First-principles data

## Ag3SnTe4 (I-42m)
r²SCAN+rVV10 results
CIELAB lightness L*: 53
a* (CIELAB colour): 5
b* value: -7
C*: 9